BOC(CF3)(CHC(CF3)(O)) on Ru(0001) was studied in rev-vdW-DF2, where its closest B(ads)–Ru(surf) contact equals 2.08 angstrom, its closest C(ads)–Ru(surf) contact equals 2.14 angstrom, its closest O(ads)–Ru(surf) contact equals 2.20 angstrom, its boron–oxygen bond length in the adsorbate equals 1.38 angstrom, its length of the longest O-C bond within the adsorbed species equals 1.45 angstrom and its largest C-C bond length inside the adsorbate equals 1.53 angstrom.